DFT results

We ran GGA-PBEsol on the band of the C-C stretch of CH2 bonded to two C (mixed with the skeletal bend at CH2 bonded to two C; C-C stretch of CH2 bonded to C and N; one mode per cell) at the reacting site after the step O-H* + SiMe3(NC4H8) → O-SiMe2(NC4H8)* + CH4 on hydroxylated α-cristobalite SiO2(101) (single silanols, 4.9 OH/nm²) (lateral cell size 1.6 nm²) (remark: not checked against measurements; the product may have lower forms) and found that its integrated IR absorption intensity per cell, polarised along the surface normal is 29 km/mol.